DFT results

Compound; Symmetry; Case; Theory; Largest local d moment surviving at long times in the paramagnet [Bohr magnetons]; Largest instantaneous d-electron local moment [Bohr magnetons]; QP mass enhancement
VNiGa(112̄0) slab; P6̄m2; 4.1 Å thick film; PBEsol+DMFT; 0.839; 2.118; 1.682